Calculated properties

With DD-PBE0 on HSE06 geometries, we obtain for N on O's site next to Zn on In's site in bixbyite In2O3 (Ia-3) (charge +3, spin 1/2, on the In site with 6 O at a mean 2.19 Å, about C1 symmetry, nucleus: In with 5 O at 2.07 to 2.17 Å, 3.69 Å from the atom with the most spin) (remark: the isotropic part lacks core polarization) an isotropic part of the ¹¹⁵In hyperfine interaction of -6.22 MHz and an axial hyperfine parameter b for indium-115 (with A∥ = a + 2b) of 0.43 MHz.